Relaxed structures from a DFT study of interstitial O near the interface of Si2N2O on Si(001)

They can include metastable forms and reference structures, such as a clean host or a free molecule. Learned potentials proposed many of the starting structures, and made any amorphous part.

A periodic cell (H8N50O26Si161, charge -1, net moment 1 μB), relaxed in r2SCAN:
245
Lattice="11.5491 0 0 0 11.5491 0 -0.0578 0.2343 28.0609" pbc="T T T"
O 7.413 7.447 0.077
N 11.335 0.215 0.18
N 3.596 3.294 0.547
Si 9.49 3.866 0.703
Si 6.555 11.492 0.68
Si 5.924 7.659 0.782
Si 1.386 0.312 0.924
Si 1.411 7.784 0.858
Si 9.707 0.076 0.985
Si 5.2 3.698 1.021
Si 10.529 7.799 0.966
Si 2.18 3.913 1.42
Si 9.666 5.858 2.04
Si 5.991 9.636 2.085
Si 1.915 9.786 2.064
Si 5.872 1.784 2.171
Si 5.627 5.761 2.175
Si 9.776 9.649 2.246
Si 9.521 2.034 2.262
Si 1.979 6.006 2.377
Si 1.724 1.963 2.55
Si 7.69 5.826 3.424
Si 3.927 9.749 3.381
Si 3.874 1.858 3.554
Si 7.664 1.958 3.648
Si 11.509 5.779 3.578
Si 7.81 9.611 3.566
Si 0.103 9.749 3.623
Si 3.873 5.947 3.7
Si 11.35 2.022 3.773
Si 3.865 3.879 4.863
Si 7.693 3.947 4.887
Si 7.712 7.698 4.91
Si 0.003 7.761 4.911
Si 3.906 7.901 4.931
Si 3.879 11.548 4.934
Si 7.725 11.549 4.942
Si 11.514 0.057 5.036
Si 11.495 3.953 5.037
Si 5.768 3.934 6.246
Si 1.944 0.058 6.3
Si 1.949 3.89 6.255
Si 9.562 3.94 6.328
Si 9.628 7.745 6.297
Si 1.946 7.781 6.264
Si 5.804 7.8 6.309
Si 5.794 11.584 6.295
Si 9.595 11.576 6.364
Si 1.938 1.994 7.64
Si 5.781 2.007 7.609
Si 1.953 5.82 7.6
Si 5.752 5.835 7.635
Si 9.593 1.998 7.659
Si 9.601 5.836 7.686
Si 1.911 9.686 7.657
Si 5.792 9.705 7.69
Si 9.594 9.658 7.7
Si -0.006 1.998 8.984
Si 3.86 2.021 8.984
Si 7.673 2.009 9.009
Si 0.025 5.794 8.972
Si 3.833 5.811 9.004
Si 7.665 5.827 9.022
Si -0.004 9.68 9.024
Si 3.842 9.705 9.02
Si 7.681 9.711 9.071
Si 0.012 7.71 10.316
Si 3.83 7.744 10.326
Si -0.011 0.091 10.352
Si 3.845 0.124 10.354
Si 7.674 0.121 10.4
Si 0.002 3.894 10.387
Si 3.824 3.901 10.408
Si 7.672 3.9 10.408
Si 7.656 7.752 10.355
Si 9.619 7.719 11.628
Si 9.622 0.107 11.718
Si 1.917 0.162 11.707
Si 5.729 7.716 11.692
Si 1.92 7.752 11.683
Si 5.738 0.13 11.755
Si 1.898 3.896 11.803
Si 5.741 3.879 11.779
Si 9.62 3.89 11.756
Si 1.901 9.739 12.934
Si 9.62 9.652 12.927
Si 9.572 5.856 13.049
Si 5.703 9.673 12.954
Si 5.753 5.812 13.1
Si 1.915 5.87 13.101
Si 1.886 1.993 13.245
Si 5.725 2.008 13.24
Si 9.658 1.98 13.172
Si 7.663 9.533 14.185
Si 3.782 9.698 14.296
Si -0.01 9.832 14.254
Si 11.484 6.002 14.376
Si 7.733 1.933 14.52
Si 3.85 5.81 14.476
Si 7.676 5.763 14.462
Si 3.788 1.983 14.68
Si 11.515 2.043 14.681
Si 11.512 8.014 15.65
Si 7.647 11.355 15.575
Si 7.584 7.74 15.714
Si 3.778 7.814 15.683
Si -0.018 4.201 15.83
Si 7.813 3.878 15.905
Si 3.798 11.432 15.867
Si 11.423 11.49 15.921
Si 3.798 4.013 16.034
Si 9.534 8.22 16.89
Si 5.831 10.668 16.869
Si 1.857 7.899 17.038
Si 5.636 8.159 17.048
Si 5.859 3.659 17.192
Si 1.83 11.088 17.199
Si 9.343 11.105 17.152
Si 9.729 4.414 17.325
Si 1.802 4.676 17.262
O 9.242 0.993 17.981
N 1.708 6.34 17.961
N 1.908 9.459 17.964
N 9.069 9.581 18.037
N 5.997 2.162 18.211
H 10.069 3.348 18.293
O 1.511 3.508 18.392
Si 9.759 6.588 18.446
O 5.296 7.249 18.412
N 1.936 0.646 18.525
N 6.24 4.669 18.605
Si 6.103 0.466 18.699
N 8.246 7.145 19.081
Si 1.687 2.184 19.299
Si 5.476 5.971 19.427
Si 8.781 1.419 19.467
Si 6.542 3.219 19.464
Si 8.268 8.843 19.476
Si 1.138 6.623 19.604
N 11.031 7.086 19.583
N 4.809 11.193 19.582
Si 3.282 0.356 19.69
Si 1.642 9.502 19.679
N 7.437 0.429 19.851
N 3.31 2.062 19.926
N 8.131 2.962 19.905
H 7.903 6.66 19.906
O 6.775 9.361 19.941
N 4.101 5.139 20.041
O 0.056 9.688 19.995
N 2.105 7.956 20.311
O 10.034 1.124 20.445
N 2.461 10.701 20.624
N 0.694 2.477 20.726
Si 4.046 3.412 20.658
N 1.369 5.358 20.651
Si 10.838 8.422 20.69
O 5.63 3.064 20.815
O 6.247 6.499 20.817
Si 5.465 10.007 20.752
N 9.216 8.795 20.92
Si 2.973 5.492 21.273
Si 10.764 2.099 21.534
Si 1.262 3.889 21.503
N 4.69 8.604 21.461
Si 7.435 0.305 21.581
Si 8.277 3.219 21.625
O 9.865 3.466 21.647
Si 3.028 8.16 21.822
N 2.944 3.867 21.853
N 5.957 11.136 21.988
H 7.528 4.39 22.058
Si 5.89 7.459 22.118
O -0.024 8.2 22.141
Si 2.352 10.849 22.31
N 8.672 10.967 22.324
N 7.936 1.742 22.473
N 3.042 6.606 22.534
Si 8.684 9.282 22.476
O 3.558 0.205 22.822
O 0.297 4.074 22.77
N 7.179 8.447 22.75
O 1.089 11.638 22.882
N 2.449 9.299 22.953
Si 5.101 0.343 23.248
N 10.674 1.492 23.192
Si 9.086 0.723 23.387
N 5.085 2.055 23.385
H 5.943 2.589 23.433
N 5.391 6.42 23.478
Si 11.101 8.013 23.709
H 6.846 8.715 23.678
N 10.475 6.444 23.751
Si 0.745 1.283 23.932
O 7.972 5.919 23.887
N 9.752 9.109 23.886
Si 11.321 5.002 23.97
Si 3.782 6.019 24.043
N 2.026 2.46 24.074
Si 3.801 2.66 24.316
N 3.651 4.357 24.485
Si 6.542 5.941 24.612
Si 2.074 9.314 24.639
N 1.17 5.38 24.763
Si 9.287 5.879 24.802
N 0.842 8.108 24.844
N 5.413 11.38 24.837
N 8.515 11.549 24.888
Si 2.031 3.974 25.008
N 10.047 4.325 24.985
H 1.555 10.613 24.966
H 5.157 10.444 25.131
O 6.494 4.454 25.256
Si 9.248 10.032 25.253
O 0.588 0.836 25.488
N 3.243 6.763 25.505
O 3.464 9.315 25.567
O 6.521 7.102 25.755
Si 1.466 6.797 25.883
N 4.079 2.084 25.996
Si 5.395 1.002 26.087
N 6.865 1.951 26.143
O 8.149 9.182 26.114
O 9.015 6.682 26.189
O 10.468 10.507 26.23
N 9.79 1.717 26.3
Si 8.257 0.968 26.351
Si 9.87 3.414 26.425
Si 10.993 0.491 26.549
N 1.762 3.477 26.607
Si 6.909 3.616 26.596
Si 7.789 7.682 26.581
Si 3.552 8.043 26.605
N 0.539 6.054 27.12
Si 2.996 2.487 27.277
N 8.439 3.917 27.282
N 2.045 7.944 27.364
O 5.43 11.702 27.492
O 4.803 8.146 27.625
H 10.024 8.238 27.641
O 5.86 4.17 27.658
Si 0.81 4.468 27.665
O 2.405 1.054 27.845
N 10.827 3.777 27.793
N 8.149 0.278 27.997

A periodic cell (H8N50O26Si161), relaxed in r2SCAN:
245
Lattice="11.5491 0 0 0 11.5491 0 -0.0578 0.2343 28.0609" pbc="T T T"
N 11.359 0.248 0.116
O 7.365 7.499 0.129
N 3.555 3.407 0.511
Si 6.578 11.497 0.679
Si 9.533 3.875 0.76
Si 5.896 7.696 0.841
Si 9.748 0.106 0.938
Si 1.385 0.409 0.867
Si 1.416 7.873 0.941
Si 5.163 3.751 1.01
Si 10.524 7.825 0.987
Si 2.114 4.069 1.277
Si 5.849 1.819 2.148
Si 9.673 5.881 2.079
Si 5.981 9.677 2.127
Si 1.917 9.893 2.086
Si 5.62 5.783 2.212
Si 9.794 9.692 2.244
Si 9.551 2.04 2.285
Si 1.96 6.068 2.413
Si 1.704 2.108 2.473
Si 7.688 5.847 3.44
Si 3.921 9.793 3.402
Si 3.843 1.909 3.513
Si 7.655 1.976 3.621
Si 11.502 5.815 3.614
Si 7.821 9.641 3.567
Si 0.107 9.785 3.635
Si 3.867 5.961 3.722
Si 11.378 2.04 3.772
Si 3.858 0.059 4.926
Si 3.852 3.896 4.879
Si 7.692 3.958 4.89
Si 7.718 7.725 4.916
Si 0.006 7.796 4.936
Si 3.89 7.927 4.941
Si 7.721 11.579 4.941
Si 11.526 0.089 5.052
Si 11.501 3.972 5.053
Si 5.769 3.943 6.247
Si 1.947 0.079 6.317
Si 5.783 0.067 6.281
Si 1.948 3.9 6.277
Si 9.559 3.945 6.329
Si 1.945 7.8 6.285
Si 5.802 7.82 6.303
Si 9.626 7.77 6.306
Si 9.594 0.056 6.359
Si 5.777 2.02 7.617
Si 1.951 5.836 7.615
Si 5.751 5.851 7.629
Si 1.935 2.005 7.663
Si 9.593 2.011 7.672
Si 9.603 5.85 7.682
Si 1.916 9.706 7.671
Si 5.782 9.73 7.676
Si 9.594 9.687 7.697
Si -0.01 2.005 8.998
Si 3.863 2.025 8.998
Si 7.67 2.014 9.016
Si 0.019 5.797 8.976
Si 3.841 5.816 9.007
Si 7.664 5.828 9.014
Si -0.007 9.695 9.025
Si 3.848 9.717 9.024
Si 7.676 9.729 9.055
Si 0.007 7.721 10.308
Si 3.837 7.754 10.323
Si 7.658 7.765 10.331
Si -0.015 0.095 10.362
Si 3.847 0.124 10.365
Si 7.67 0.122 10.404
Si -0.003 3.9 10.393
Si 3.826 3.906 10.413
Si 7.668 3.906 10.408
Si 9.612 7.721 11.616
Si 9.618 0.102 11.729
Si 1.918 0.159 11.712
Si 5.746 7.716 11.682
Si 1.919 7.751 11.669
Si 5.74 0.123 11.768
Si 1.897 3.895 11.802
Si 5.743 3.875 11.786
Si 9.615 3.887 11.757
Si 9.613 9.64 12.93
Si 1.899 9.728 12.925
Si 9.557 5.858 13.033
Si 5.717 9.66 12.961
Si 5.768 5.818 13.087
Si 1.916 5.87 13.087
Si 1.886 1.99 13.242
Si 5.725 1.999 13.245
Si 9.649 1.978 13.175
Si 7.673 9.522 14.218
Si 11.476 5.997 14.349
Si 3.781 9.66 14.286
Si -0.009 9.806 14.255
Si 7.73 1.929 14.537
Si 3.862 5.811 14.452
Si 7.679 5.759 14.467
Si 3.785 1.973 14.682
Si 11.516 2.035 14.68
Si 11.495 7.982 15.649
Si 7.649 11.355 15.596
Si 7.577 7.722 15.741
Si 3.761 7.786 15.693
Si -0.03 4.205 15.799
Si 3.803 11.396 15.835
Si 7.81 3.879 15.913
Si 11.413 11.47 15.902
Si 3.822 4.021 16
Si 9.536 8.197 16.917
Si 5.821 10.654 16.878
Si 1.83 7.838 17.07
Si 5.615 8.135 17.072
Si 5.861 3.662 17.217
Si 1.817 4.69 17.207
Si 1.826 11.014 17.165
Si 9.354 11.098 17.194
Si 9.734 4.399 17.326
O 9.299 0.973 18.025
N 1.679 6.294 18
N 1.87 9.4 17.953
N 9.072 9.563 18.043
N 6.041 2.167 18.198
O 1.592 3.466 18.24
H 10.101 3.317 18.261
N 1.971 0.599 18.428
O 5.257 7.226 18.424
Si 9.747 6.552 18.48
N 6.219 4.666 18.627
Si 6.114 0.476 18.697
N 8.225 7.131 19.072
Si 1.685 2.148 19.169
Si 8.824 1.422 19.516
Si 6.582 3.216 19.482
Si 5.417 5.946 19.457
Si 8.26 8.823 19.494
N 4.815 11.174 19.547
Si 3.279 0.327 19.629
N 11.003 6.999 19.637
Si 1.103 6.506 19.688
Si 1.611 9.438 19.68
N 7.44 0.445 19.832
N 3.317 2.037 19.82
N 8.177 2.983 19.923
H 7.845 6.64 19.879
O 6.77 9.356 19.923
O 0.031 9.606 20.018
N 4.037 5.11 20.057
N 2.064 7.888 20.327
O 10.006 1.116 20.543
N 0.627 2.426 20.452
Si 4.045 3.362 20.607
N 2.449 10.664 20.555
Si 10.818 8.349 20.738
Si 5.454 9.999 20.74
O 5.629 3.031 20.796
N 1.297 5.232 20.773
O 6.209 6.474 20.83
N 9.199 8.751 20.939
Si 2.921 5.394 21.35
N 4.67 8.594 21.434
Si 1.299 3.634 21.49
Si 7.401 0.314 21.559
Si 10.839 2.07 21.65
Si 8.345 3.212 21.662
O 9.927 3.465 21.755
Si 3.017 8.14 21.807
N 2.978 3.743 21.856
N 5.934 11.13 21.964
H 7.567 4.375 22.079
Si 5.854 7.454 22.12
O 11.477 8.11 22.201
Si 2.352 10.894 22.24
N 8.57 10.929 22.321
N 7.895 1.732 22.465
N 3.053 6.593 22.527
Si 8.638 9.271 22.477
O 3.593 0.224 22.697
O 0.502 2.868 22.72
N 7.135 8.448 22.741
O 1.125 0.202 22.762
N 2.455 9.336 22.915
Si 5.095 0.339 23.233
N 10.555 1.254 23.228
Si 9.007 0.658 23.387
N 5.225 2.035 23.448
H 6.127 2.484 23.37
N 5.361 6.464 23.512
H 6.756 8.79 23.626
Si 0.751 1.45 23.781
Si 11.073 8.083 23.784
N 1.213 4.965 23.939
O 7.948 6.008 23.88
N 9.718 9.157 23.881
Si 3.751 6.038 24.048
N 10.511 6.556 24.131
N 2.338 2.288 24.174
Si 4.004 2.695 24.394
N 3.768 4.389 24.508
Si 6.522 6.001 24.635
Si 2.129 9.446 24.594
Si 2.103 3.893 24.79
Si 11.437 5.308 24.794
N 5.335 11.382 24.847
Si 9.193 5.875 24.871
N 0.864 8.285 24.878
H 1.694 10.791 24.885
N 8.427 11.523 24.929
N 9.993 4.362 25.129
H 5.092 10.45 25.161
O 6.594 4.522 25.32
Si 9.237 10.049 25.264
O 0.588 1.004 25.396
N 3.159 6.816 25.503
O 3.459 9.359 25.617
O 6.439 7.194 25.766
Si 1.471 7.116 26.012
Si 5.43 0.998 26.103
N 4.221 2.182 26.094
N 6.884 1.966 26.193
O 8.226 9.158 26.19
O 10.513 10.56 26.164
N 9.77 1.723 26.328
O 8.831 6.563 26.317
Si 11.029 0.552 26.445
Si 8.255 0.961 26.356
N 0.417 5.88 26.41
Si 9.819 3.404 26.508
N 1.795 3.547 26.471
Si 7.723 7.694 26.625
Si 3.572 8.071 26.622
Si 6.915 3.634 26.654
Si 3.011 2.582 27.219
N 8.418 3.855 27.431
Si 0.791 4.549 27.441
N 2.048 7.932 27.44
O 5.475 11.649 27.486
H 10.062 8.188 27.637
O 5.852 4.251 27.675
O 4.76 8.169 27.696
O 2.417 1.153 27.812
N 10.855 3.824 27.816
N 8.166 0.275 28.025

A periodic cell (H8N50O26Si161, charge -2), relaxed in r2SCAN:
245
Lattice="11.5491 0 0 0 11.5491 0 -0.0578 0.2343 28.0609" pbc="T T T"
O 7.402 7.448 0.073
N 11.341 0.199 0.198
Si 1.272 7.282 0.468
N 3.592 3.236 0.576
Si 9.484 3.887 0.712
Si 6.559 11.483 0.691
Si 5.909 7.676 0.767
Si 1.414 0.196 0.945
Si 9.717 0.066 0.998
Si 5.186 3.68 1.026
Si 10.496 7.803 0.97
Si 2.161 3.793 1.489
Si 9.627 5.873 2.05
Si 1.899 9.591 1.956
Si 5.972 9.636 2.099
Si 5.88 1.776 2.182
Si 5.606 5.762 2.154
Si 9.54 2.035 2.259
Si 1.98 5.939 2.33
Si 9.796 9.649 2.274
Si 1.742 1.843 2.579
Si 3.865 9.753 3.348
Si 7.66 5.82 3.426
Si 11.506 5.78 3.55
Si 3.888 1.828 3.576
Si 7.68 1.951 3.647
Si 7.808 9.606 3.562
Si 0.166 9.738 3.593
Si 3.854 5.949 3.677
Si 11.361 1.994 3.781
Si 3.861 3.878 4.847
Si 7.685 3.939 4.887
Si 7.702 7.695 4.909
Si 0.005 7.761 4.889
Si 3.895 7.909 4.906
Si 3.894 11.518 4.944
Si 7.73 11.541 4.945
Si 11.497 3.95 5.013
Si 11.512 11.575 5.034
Si 1.946 3.888 6.243
Si 5.758 3.927 6.242
Si 1.946 0.052 6.294
Si 9.566 3.934 6.314
Si 9.631 7.738 6.283
Si 1.943 7.773 6.25
Si 5.788 7.795 6.298
Si 5.801 11.575 6.302
Si 9.599 11.563 6.366
Si 1.936 1.99 7.63
Si 5.78 2.002 7.608
Si 1.952 5.816 7.592
Si 5.75 5.832 7.628
Si 1.91 9.679 7.649
Si 9.591 1.993 7.651
Si 9.602 5.83 7.675
Si 9.591 9.646 7.698
Si 5.793 9.694 7.691
Si -0.008 1.997 8.977
Si 3.856 2.019 8.979
Si 7.673 2.01 9.007
Si 0.024 5.791 8.966
Si 3.831 5.808 8.998
Si 7.665 5.824 9.014
Si -0.004 9.674 9.019
Si 3.84 9.7 9.015
Si 7.681 9.7 9.071
Si -0.013 0.089 10.345
Si 3.841 0.121 10.349
Si 0.011 7.706 10.314
Si 3.829 7.741 10.323
Si 7.672 0.119 10.393
Si 0 3.892 10.383
Si 3.823 3.899 10.404
Si 7.672 3.9 10.406
Si 7.656 7.744 10.356
Si 9.619 7.717 11.628
Si 5.735 0.129 11.75
Si 9.62 0.107 11.714
Si 1.914 0.161 11.704
Si 5.728 7.713 11.691
Si 1.919 7.751 11.682
Si 1.896 3.896 11.801
Si 5.739 3.88 11.777
Si 9.62 3.891 11.755
Si 1.899 9.739 12.933
Si 9.619 9.652 12.926
Si 5.701 9.674 12.951
Si 5.75 5.812 13.101
Si 1.914 5.87 13.102
Si 9.572 5.856 13.051
Si 1.885 1.993 13.243
Si 5.723 2.009 13.237
Si 9.656 1.98 13.169
Si 7.66 9.538 14.184
Si 3.78 9.701 14.296
Si -0.012 9.834 14.254
Si 11.484 6.005 14.378
Si 7.73 1.936 14.518
Si 3.848 5.812 14.48
Si 7.674 5.766 14.462
Si 3.787 1.986 14.679
Si 11.513 2.046 14.679
Si 7.644 11.359 15.576
Si 7.579 7.745 15.713
Si 3.775 7.819 15.684
Si 11.509 8.018 15.652
Si -0.018 4.204 15.831
Si 7.809 3.881 15.906
Si 3.797 11.437 15.867
Si 11.421 11.495 15.921
Si 3.796 4.015 16.038
Si 9.528 8.227 16.89
Si 5.829 10.675 16.874
Si 1.855 7.909 17.041
Si 5.633 8.165 17.049
Si 5.858 3.666 17.198
Si 1.828 11.101 17.201
Si 9.341 11.112 17.154
Si 9.726 4.419 17.323
Si 1.8 4.683 17.265
O 9.243 0.998 17.985
N 1.707 6.347 17.961
N 1.905 9.471 17.964
N 9.063 9.588 18.037
N 6 2.169 18.216
H 10.066 3.355 18.293
O 1.506 3.522 18.4
Si 9.755 6.594 18.445
O 5.293 7.254 18.412
N 1.938 0.668 18.519
N 6.24 4.677 18.61
Si 6.104 0.474 18.705
N 8.243 7.154 19.082
Si 1.687 2.2 19.31
Si 5.476 5.979 19.434
Si 8.784 1.426 19.473
Si 6.544 3.227 19.47
Si 8.261 8.852 19.478
Si 1.139 6.63 19.607
N 11.028 7.089 19.578
N 4.807 11.204 19.585
Si 3.281 0.37 19.688
Si 1.639 9.51 19.681
N 7.441 0.436 19.855
N 3.311 2.075 19.932
N 8.135 2.97 19.909
H 7.899 6.671 19.908
O 6.768 9.371 19.94
N 4.103 5.148 20.05
O 0.052 9.69 19.991
N 2.107 7.963 20.305
O 10.041 1.134 20.447
N 2.451 10.721 20.615
N 0.697 2.492 20.741
Si 4.048 3.422 20.67
N 1.373 5.367 20.657
Si 10.831 8.425 20.685
O 5.633 3.073 20.82
O 6.248 6.514 20.818
Si 5.463 10.017 20.761
N 9.211 8.807 20.918
Si 2.976 5.503 21.285
Si 10.767 2.106 21.544
Si 1.263 3.904 21.523
N 4.686 8.614 21.47
Si 7.437 0.315 21.588
Si 8.285 3.229 21.63
O 9.874 3.477 21.65
Si 3.02 8.167 21.826
N 2.946 3.878 21.863
N 5.956 11.152 21.989
H 7.535 4.402 22.054
Si 5.887 7.466 22.128
O -0.036 8.185 22.128
Si 2.34 10.864 22.304
N 8.673 10.977 22.33
N 7.939 1.753 22.476
N 3.04 6.616 22.546
Si 8.687 9.291 22.483
O 3.558 0.197 22.825
O 0.309 4.108 22.793
N 7.178 8.459 22.753
N 2.403 9.31 22.921
O 1.09 11.66 22.887
N 10.673 1.504 23.199
Si 5.098 0.357 23.254
Si 9.088 0.732 23.398
N 5.065 2.07 23.382
H 5.919 2.608 23.446
N 5.392 6.414 23.475
Si 11.111 8.01 23.705
H 6.848 8.723 23.683
N 10.476 6.447 23.758
O 7.969 5.919 23.876
N 9.763 9.117 23.882
Si 0.742 1.294 23.95
Si 11.335 5.018 24.011
N 2.013 2.475 24.096
Si 3.786 6.024 24.064
Si 3.787 2.663 24.337
N 3.641 4.361 24.5
Si 6.544 5.941 24.613
Si 2.096 9.308 24.626
N 1.155 5.389 24.849
Si 9.282 5.878 24.795
N 0.864 8.093 24.813
N 5.432 11.395 24.836
N 8.528 11.563 24.897
N 10.036 4.326 24.984
H 1.597 10.604 25.005
Si 2.027 3.986 25.056
H 5.144 10.462 25.114
O 6.497 4.457 25.26
Si 9.255 10.038 25.256
O 3.589 9.292 25.386
O 0.583 0.825 25.494
N 3.279 6.765 25.53
O 6.531 7.106 25.747
Si 1.516 6.827 25.922
N 4.067 2.073 26.006
Si 5.398 1.005 26.097
N 6.868 1.953 26.147
O 8.145 9.183 26.095
O 9.017 6.68 26.185
O 10.469 10.507 26.237
N 9.801 1.729 26.328
Si 8.266 0.977 26.369
Si 9.869 3.432 26.439
Si 11 0.489 26.574
N 1.755 3.473 26.643
Si 6.904 3.617 26.605
Si 7.794 7.686 26.584
Si 3.583 8.128 26.552
N 2.066 8.226 27.231
Si 2.979 2.454 27.303
N 8.429 3.918 27.293
N 0.832 6.148 27.372
O 5.437 11.701 27.496
O 4.826 8.194 27.588
O 5.835 4.154 27.655
Si 0.838 4.484 27.73
H 9.885 8.263 27.683
N 10.817 3.87 27.779
O 2.395 1.013 27.851
N 8.153 0.274 28.005

A periodic cell (H8N50O26Si161), relaxed in r2SCAN:
245
Lattice="11.5491 0 0 0 11.5491 0 -0.0578 0.2343 28.0609" pbc="T T T"
O 7.423 7.438 0.103
N 11.431 0.162 0.159
N 3.643 3.363 0.5
Si 9.566 3.868 0.674
Si 6.61 11.449 0.705
Si 5.945 7.649 0.83
Si 1.493 0.301 0.9
Si 1.43 7.804 0.919
Si 9.789 0.054 0.993
Si 5.243 3.722 1.048
Si 10.543 7.805 0.985
Si 2.177 3.979 1.287
Si 9.691 5.85 2.04
Si 6.023 9.626 2.12
Si 1.962 9.804 2.088
Si 5.898 1.778 2.152
Si 9.57 2.035 2.23
Si 5.65 5.761 2.214
Si 9.822 9.65 2.272
Si 1.98 6.002 2.378
Si 1.749 2.022 2.467
Si 7.72 5.821 3.436
Si 3.961 9.746 3.406
Si 3.882 1.882 3.521
Si 7.702 1.96 3.618
Si 11.522 5.781 3.59
Si 7.848 9.607 3.584
Si 0.145 9.749 3.643
Si 11.399 2.035 3.739
Si 3.877 5.937 3.708
Si 3.879 3.876 4.866
Si 7.72 3.937 4.884
Si 7.743 7.695 4.921
Si 0.026 7.762 4.926
Si 3.916 7.894 4.94
Si 3.887 11.574 4.919
Si 7.752 11.562 4.935
Si -0.007 0.078 5.026
Si 11.518 3.948 5.034
Si 5.788 3.939 6.24
Si 1.962 0.073 6.3
Si 5.809 0.054 6.277
Si 1.966 3.894 6.259
Si 9.584 3.941 6.326
Si 1.963 7.784 6.28
Si 5.822 7.799 6.307
Si 9.651 7.752 6.309
Si 9.62 11.592 6.357
Si 1.95 2.003 7.646
Si 5.793 2.017 7.605
Si 1.968 5.822 7.606
Si 5.769 5.838 7.634
Si 9.609 2.007 7.662
Si 9.619 5.839 7.688
Si 1.923 9.701 7.658
Si 5.801 9.719 7.674
Si 9.609 9.674 7.698
Si 0.005 2.01 8.99
Si 3.872 2.035 8.984
Si 7.683 2.025 9.007
Si 0.039 5.801 8.977
Si 3.848 5.819 9.004
Si 7.679 5.838 9.021
Si 0.008 9.695 9.026
Si 3.855 9.72 9.015
Si 7.688 9.727 9.061
Si 0.02 7.723 10.314
Si 3.836 7.757 10.319
Si -0.004 0.105 10.356
Si 3.851 0.139 10.352
Si 7.676 0.138 10.392
Si 0.01 3.906 10.394
Si 3.831 3.913 10.411
Si 7.677 3.915 10.41
Si 7.66 7.767 10.351
Si 9.625 7.735 11.623
Si 9.62 0.128 11.713
Si 1.924 0.181 11.708
Si 5.729 7.727 11.69
Si 1.926 7.768 11.682
Si 5.742 0.151 11.75
Si 1.904 3.913 11.809
Si 5.744 3.897 11.783
Si 9.624 3.908 11.757
Si 5.697 9.692 12.939
Si 9.619 9.672 12.917
Si 1.902 9.757 12.931
Si 9.574 5.875 13.05
Si 5.742 5.827 13.109
Si 1.915 5.889 13.106
Si 5.723 2.027 13.241
Si 9.656 1.999 13.169
Si 1.887 2.012 13.25
Si 7.654 9.536 14.164
Si -0.015 9.871 14.244
Si 3.783 9.725 14.292
Si 11.483 6.031 14.38
Si 7.73 1.953 14.517
Si 3.838 5.824 14.498
Si 7.672 5.778 14.459
Si 3.787 2.008 14.687
Si 11.509 2.076 14.68
Si 7.637 11.36 15.542
Si 11.495 8.058 15.635
Si 3.765 7.846 15.677
Si 7.565 7.755 15.708
Si -0.022 4.229 15.836
Si 7.806 3.899 15.906
Si 3.787 11.457 15.869
Si 11.418 11.528 15.918
Si 3.767 4.024 16.065
Si 5.826 10.667 16.84
Si 9.513 8.249 16.875
Si 1.838 7.95 17.016
Si 5.619 8.155 17.053
Si 9.327 11.116 17.121
Si 5.846 3.674 17.186
Si 1.815 11.142 17.218
Si 9.722 4.447 17.324
Si 1.764 4.689 17.315
O 9.18 1.012 17.931
N 1.696 6.396 17.895
N 1.876 9.509 17.963
N 9.051 9.611 18.035
N 6.004 2.172 18.2
H 10.058 3.371 18.28
O 1.424 3.47 18.396
Si 9.765 6.632 18.437
O 5.282 7.247 18.424
N 1.925 0.683 18.559
N 6.233 4.671 18.609
Si 6.088 0.471 18.655
N 8.239 7.18 19.07
Si 8.754 1.411 19.426
Si 1.688 2.224 19.381
Si 5.437 5.953 19.432
Si 6.558 3.222 19.453
N 11.046 7.188 19.52
Si 8.262 8.87 19.476
N 4.797 11.192 19.533
Si 1.153 6.649 19.565
Si 3.29 0.395 19.677
Si 1.64 9.563 19.684
N 7.402 0.44 19.832
N 3.34 2.099 19.928
N 8.159 2.968 19.886
H 7.878 6.677 19.874
O 6.78 9.392 20.007
N 4.09 5.121 20.076
O 0.068 9.771 20.067
N 2.099 8.028 20.295
O 10.032 1.079 20.363
N 1.329 5.324 20.455
N 2.503 10.741 20.641
Si 4.095 3.444 20.658
Si 10.858 8.456 20.675
Si 5.412 10.025 20.74
O 5.675 3.052 20.828
O 6.254 6.465 20.815
N 0.801 2.265 20.942
N 9.227 8.809 20.919
Si 2.768 5.404 21.195
N 4.693 8.578 21.444
Si 7.334 0.306 21.547
Si 10.749 1.984 21.495
Si 8.328 3.205 21.592
O 9.926 3.384 21.673
Si 3.016 8.139 21.781
N 3.042 3.847 21.912
H 7.62 4.394 22.048
N 5.818 11.222 21.987
Si 5.879 7.437 22.08
O -0.029 8.165 22.146
Si 1.508 3.245 22.179
Si 2.366 10.882 22.314
N 8.51 10.92 22.331
N 7.897 1.733 22.428
N 2.952 6.568 22.487
Si 8.649 9.245 22.456
O 0.402 4.379 22.596
O 3.441 0.41 22.849
N 7.185 8.351 22.779
O 0.98 11.441 22.897
N 2.575 9.326 22.962
N 10.537 1.34 23.146
H 6.234 2.416 23.106
Si 4.996 0.468 23.273
Si 8.96 0.658 23.362
N 5.349 6.389 23.475
N 5.363 2.15 23.562
N 1.562 2.465 23.747
Si 11.088 8.006 23.697
H 6.825 8.675 23.678
Si 0.532 1.105 23.87
Si 11.282 4.934 23.911
N 10.477 6.427 23.852
N 9.738 9.101 23.866
O 7.921 5.698 24.034
Si 3.695 6.057 23.964
N 3.612 4.359 24.486
Si 6.456 5.878 24.613
Si 2.143 9.354 24.61
Si 4.8 3.214 24.741
N 0.865 8.155 24.82
N 5.287 11.386 24.834
Si 2.076 3.651 24.893
N 10.014 4.227 24.92
N 1.087 5.07 24.906
Si 9.295 5.805 24.868
N 8.471 11.502 24.909
H 1.649 10.642 24.983
H 4.944 10.469 25.1
O 6.188 4.25 25.215
Si 9.207 9.977 25.242
O 0.59 0.734 25.447
N 3.23 6.84 25.436
O 3.471 9.354 25.655
O 6.497 6.891 25.869
Si 1.543 7.025 25.94
Si 5.473 0.922 26.114
N 4.343 2.229 26.102
O 8.095 9.081 26.055
N 6.94 1.888 26.202
O 9.026 6.623 26.246
O 10.42 10.45 26.245
N 9.84 1.653 26.321
N 0.759 5.587 26.26
Si 8.321 0.89 26.386
Si 9.899 3.349 26.374
Si 11.028 0.408 26.549
N 1.828 3.184 26.506
Si 7.775 7.601 26.609
Si 3.591 8.048 26.629
Si 6.956 3.519 26.689
N 8.489 3.906 27.23
Si 3.128 2.45 27.31
Si 0.896 4.311 27.438
N 2.048 7.85 27.396
O 5.509 11.601 27.489
H 10.072 8.215 27.64
N 10.872 3.802 27.712
O 5.957 4.222 27.697
O 4.807 8.111 27.667
O 2.61 0.983 27.862
N 8.21 11.768 28.023
